- Cu [Fm-3m], Mn-Ru pair (Mn on Cu's site and Ru on Cu's site), 108-site supercell, 3.57 Å apart, on lattice sites 3.57 Å apart, sharing 4 host neighbours: RPBE on rescaled r2SCAN geometries (remark: the same calculation in r2SCAN missed its lab check on indium's pairs in Cu and Ag) binding energy Eb (positive values indicate an attractive interaction) 0.052 eV
- Ru [P63/mmc], Ti-F pair (Ti on Ru's site and F off-centre on a vacant Ru site), 96-site supercell, 3.44 Å apart, on lattice sites 3.79 Å apart, sharing 2 host neighbours, F beside 3 Ru: RPBE on rescaled r2SCAN geometries (remark: the same calculation in r2SCAN missed its lab check on indium's pairs in Cu and Ag; may include binding to the vacancy beside F; the interaction reaches far, so further shells and periodic images may matter) binding energy Eb (positive values indicate an attractive interaction) -0.065 eV
- Mo [Im-3m], Cu-O pair (Cu on Mo's site and interstitial O), 108-site supercell: RPBE on rescaled r2SCAN geometries (remark: not checked against measurements; the interaction reaches far, so further shells and periodic images may matter) Eb of the most stable configuration found (Eb > 0 for attraction) 0.873 eV
- Al [Fm-3m], interstitial H paired with Ru substituting for Al, supercell of 108 sites, pair distance 1.68 Å, 4 shared host neighbours, H with 5 neighbouring Al: PBEsol on rescaled r2SCAN geometries (remark: not checked against measurements) binding energy Eb (positive values indicate an attractive interaction) 0.019 eV